First-principles data

GGA-PBEsol gives Ag₂BeSe₄Si (space group I-4) a hole mass (harmonic mean over directions) of 0.338 m_e, a shear modulus (Hill average) of 20.10 GPa, a Young's modulus (Hill average) of 54.74 GPa, an elastic constant C11 of 91.07 GPa, an elastic constant C12 of 58.45 GPa and an elastic constant C13 of 55.61 GPa. r2SCAN+D3(BJ)-ATM predicts that Bi₂O₆ZnZr (space group R3) has a lowest optical phonon at the zone centre (negative if imaginary) of 77.58 cm⁻¹, a mean electronic relative permittivity of 5.531, a long-wavelength refractive index (mean over directions) of 2.352 and a birefringence (extraordinary less ordinary index) of -0.089. DD-RSH-CAM predicts that Br₄Cu₂KTl (space group I222) has a calculated band gap of 5.2 eV. HSE12s gives AuLiPd₆Pt₄ (space group I4/mmm) a density of states within about 0.4 eV of the Fermi level of 0.862 states/eV per atom. GGA-PBEsol predicts that H₄SeY₂ (space group R-3m) has an elastic Debye temperature of 502.7 K. revPBE0 gives O₄PbSi (space group Cmmm) a calculated band gap of 2.4 eV. RPA@r2SCAN predicts that Ca2H2O2ClBr (space group P3m1) has a formation energy of -2.3 eV per atom. M11-L gives CdLiRbTe₂ (space group I-4m2) (remark: doubtful) a hole mass (harmonic mean over directions) of 1.039 m_e.